Calculated properties

| formula | symmetry | system | method | remark | calculated energy gap [eV] | observed |
|---|---|---|---|---|---|---|
| RuNiPt5Al | Pmm2 | - | LDA | - | 0.00 | - |
| C4Cl6 | C2/m | at a pressure of 6 GPa | vdW-DF3-opt1 | - | 2.84 | - |
| MgCdSSe | R3m | +1.5% uniaxial strain along [0001] | HSE06 | - | 2.12 | - |
| NbMoS4 | R3m | at a pressure of 4.5 GPa | HSE06+D3(BJ) | - | 0.00 | - |
| Zr2TiC2 | P4/mbm | - | OFR2 | - | 0.00 | - |
| L12 TiIr3 | Pm-3m | at a pressure of 2 GPa | HISS | - | 0.00 | - |
| HfTi2Cr2N5 | R-3m | - | HSEsol | not the ground state | 0.00 | - |
| Ca2ScBiSn2O9 | Cmmm | - | r2SCAN | - | 2.58 | - |
| PdSe | R-3m | same cell size and shape as PtSe | HSE06 | - | 0.00 | PdSe (B34, P42/m): band gap 0.2 eV (polycrystal, thermal gap, n-type) |
| SiClF3 | Cmc2_1 | at a pressure of 4 GPa | r²SCAN+D3(BJ) | - | 7.26 | - |
| WSn2Se6 | P-6m2 | same cell size and shape as WMo2Se6 | HSE06 | - | 0.00 | - |
| ScTaO4 | P2_1 | - | HSE06 | - | 4.67 | - |
| InB4Sb5 | Imm2 | - | HSE06 | - | 0.00 | - |
| ScInS2 | P6_3/mmc | biaxially strained by +1% in the (10-10) plane, cell otherwise fixed | PBEsol | - | 0.33 | - |
| Cu5FCl4 | I4/mmm | - | r2SCAN | - | 0.27 | - |
| Rb2MnBr4 | I4/mmm | - | HSE06 | not the ground state | 3.63 | - |